TM run on AlB2-type TaB2 [P6/mmm] finished: density of states within about 0.2 eV of the Fermi energy = 0.337 states/eV per atom, avg. Fermi velocity vF = 8.716 10⁵ m/s
PBEsol run on Mg4Au3Ga [R-3m] finished: bulk modulus B0 = 81 GPa
SOGGA11-X run on ZrICl [P1, No. 1], atomic ordering with Cm symmetry (remark: doubtful: it includes the strain energy of another functional's geometry) finished: relative energy E_rel (reference: C2/m ordering) = 45.88 meV atom⁻¹
r²SCAN run on SnGe9Si2 [P-4m2, No. 115] finished: cell volume per atom = 23.2 Å3/atom
LDA run on K2SnBr6 [I4/m] finished: electron band mass = 0.38 m0
HSE06 run on HfTi2PdNi3P4 [Pm, No. 6], at a pressure of 4 GPa finished: density of states within about 0.4 eV of the Fermi energy = 0.167 states/eV per atom
SCAN+rVV10 run on LaPdGa [P-6m2, No. 187] finished: cell volume per atom = 22.5 Å3/atom
PET-MAD-S 1.6 (machine-learned potential) run on CaInBr6 [Fm-3m] finished: lowest Γ-point phonon frequency excluding acoustic modes (imaginary reported as negative) = -26.40 cm⁻¹